With r²SCAN, we obtain for a sheet of LuTlAsCl (R3m) (4 layers) (remark: doubtful) an ionization potential (IP) of 5.1 eV. Calculations on Mg5CdSe4S2 (Cm) with GGA-PBEsol yield a hole effective mass (harmonic mean over directions) of 0.563 m_e and a formation energy referenced to the Cmc21 phases of Cd3Se2S and Mg3Se2S of 4.382 meV atom⁻¹. Calculations on Ni3LiNa2O6(001) surface (P-1, triclinic) (12.4-Å-thick slab) with GGA-PBEsol yield a highest spin magnetic moment among all atomic sites of 0.727 μB. Calculations on CuCoTe4(001) surface (P21/c, monoclinic) (9.5-Å-thick slab) with GGA-PBEsol yield a DOS within ~0.2 eV of E_F of 0.680 states/eV per atom. With GGA-PBE, we obtain for ordered Sc0.5In0.5N(110) surface (P4/mmm, tetragonal) (11.4-Å-thick slab) an ionization potential (IP) of 3.8 eV. With r²SCAN, we obtain for the (0001) surface of GaInO3 (R-3) (4.7 Å film) a CBM depth below vacuum of 3.6 eV. With r²SCAN, we obtain for KNaAu4 (P63mc) a DOS within ~0.4 eV of E_F of 0.230 states/eV per atom. Calculations on ordered W0.5Mo0.5Ge0.5Si1.5(010) surface (Amm2, orthorhombic) (4.6-Å-thick slab) with SevenNet-l3i5 (machine-learned potential) yield a specific surface energy of 1.2 J/m2. With PBE+D3(BJ), we obtain for Bi_Se (next to 3 Mo) in ordered W0.25Mo0.75S1.25Se0.75 (Pm, monoclinic) (1 of 6 replaced) a ΔE_sub of 2.0 eV. With PET-MAD-S 1.6 (machine-learned potential), we obtain for Bi substituting for Te in PtSeTe (P3m1) (1 in 9) (remark: doubtful: it relaxed to a cell whose proportions differ from the given one's by over 8%) a ΔE_sub of 0.1 eV. With HSE, we obtain for MgPbO2 (P4/nmm, tetragonal) a theoretical min. direct gap of 2.877 eV. With LAK, we obtain for In2NP(11-20) surface (P3m1, trigonal) (7.8-Å-thick slab) a CBM depth below vacuum of 4.6 eV. In experiments on bulk Ga2O3 (α (corundum), R-3c), the smallest direct gap is 5.3 eV. Calculations on α-Ga2O3(0001) surface (6.7-Å-thick slab) with HSE06@PBE yield a theoretical min. direct gap of 4.811 eV. Calculations on InGa3Al2As6 (Cm) with SevenNet-0 (machine-learned potential) yield a mean atomic volume of 25 A^3/atom. Calculations on Ge3C(11-20) surface (R3m, rhombohedral) (5.5-Å-thick slab) with GGA-PBE yield a DOS within ~0.2 eV of E_F of 0.462 states/eV per atom. With GGA-PBEsol, we obtain for ordered Ga0.8Al0.2P0.8As0.2 (R3m, rhombohedral) a bulk elastic modulus of 82 GPa.